Compound & System & Functional & Remark & Result \\
\hline
bare TiN(100) slab & reaction [C6H5N]H* + Ru(EtCp)(NC4H4) → [C6H5N]Ru(NC4H4)* + EtCpH (Ru(EtCp)(NC4H4) = (ethylcyclopentadienyl)(pyrrolyl)ruthenium) at a full inhibitor layer of aniline (bound by aniline → C6H6N* + ½ H2; 4.5 per nm²), less one molecule per cell,, 1.78 nm² supercell, gas pressure 10 Pa & transition-state theory on optB88-vdW//r2SCAN+rVV10 & not checked against measurements; from a constrained structure, not a true saddle; the final products' energy is unknown; with estimated vibrations & log10 of net reaction events per site per second at 150 °C, disregarding competing reactions -28.1; log10 of net reaction events per site per second at 250 °C, disregarding competing reactions -22.9; log10 of net reaction events per site per second at 350 °C, disregarding competing reactions -19.3 \\
W(110), with half a layer of O in threefold hollows (2×1) & reaction MoO2Cl2 → MoOCl2* + O*, 1.13 nm² cell & RPBE//r2SCAN+rVV10 & r2SCAN+rVV10 missed its lab check on barriers; a bond of the adsorbed molecule is much longer than in the gas; a higher saddle may lie on the way; a structure isn't fully relaxed; the path was followed in a higher electronic state & activation barrier relative to the adsorbed state -0.02 eV \\
non-crystalline HfO$_{2}$ with 6.7 surface OH groups per square nanometer & reaction HfCl4 → HfCl3* + Cl* at a full inhibitor layer of 1-hexyne (bound by BuCCH + OH* → C6H9* + H2O; 5.0 per nm²), less one molecule per cell,, 1.19 nm² supercell, gas pressure 10 Pa & transition-state theory on rev-vdW-DF2//r2SCAN+rVV10 & not checked against measurements; from a constrained structure, not a true saddle; one patch of a glass that a learned potential made; the top may be a constrained point on the way into the layer; with estimated vibrations & base-10 logarithm of the unimolecular rate constant from the adsorbed state in s⁻¹ at 250 °C 7.1 \\
clean Cu(111) surface & reaction Ru(tmm)(CO)3 → Ru(tmm)(CO)2* + CO* (Ru(tmm)(CO)3 = tricarbonyl(trimethylenemethane)ruthenium) at a full inhibitor layer of imidazole (bound by imidazole → C3H3N2* + ½ H2; 6.1 per nm²), less one molecule per cell,, 1.48 nm² supercell & r2SCAN+rVV10 & an unconfirmed saddle & Ru–C distance of the forming or breaking bond in the activated complex 2.84 angstrom; C–Cu distance of the forming or breaking bond in the activated complex 1.93 angstrom \\
clean Ru(0001) surface & reaction [C2H3O2]* + HfCp2Me2 → Me* + [C2H3O2]Hf(C5H5)2Me* (HfCp2Me2 = bis(cyclopentadienyl)dimethylhafnium) at a full inhibitor layer of acetic acid (bound by AcOH → C2H3O2* + ½ H2; 7.6 per nm²), 1.57 nm² supercell, gas pressure 10 Pa & transition-state theory on rev-vdW-DF2//r2SCAN+rVV10 & not checked against measurements; from a constrained structure, not a true saddle; the final products' energy is unknown; with estimated vibrations & log10 of net reaction events per site per second at 150 °C, disregarding competing reactions -55.6; log10 of net reaction events per site per second at 250 °C, disregarding competing reactions -45.6; log10 of net reaction events per site per second at 350 °C, disregarding competing reactions -38.8 \\
non-crystalline SiO$_{2}$ with 4.1 surface OH groups per square nanometer & reaction O-H* + MoCl5 → O-MoCl4* + HCl at a full inhibitor layer of (dimethylamino)dimethyl(3,3,3-trifluoropropyl)silane (bound by SiMe2(C2H4CF3)(NMe2) + H* → SiC5H10F3* + C2H7N; 2.1 per nm²), less one molecule per cell,, 1.45 nm² supercell & rev-vdW-DF2//r2SCAN+rVV10 & not checked against measurements; one patch of a glass that a learned potential made; the slab has a lower form & apparent barrier (transition state vs. separated reactants) 0.09 eV; activation barrier relative to the adsorbed state 0.80 eV; ΔE$_{TS}$, inhibited minus uninhibited surface, each at its best site 0.40 eV; energy of the adsorbed products relative to the separated reactants -0.30 eV; ΔE$_{rxn}$ (separated reactants → separated products) -0.28 eV \\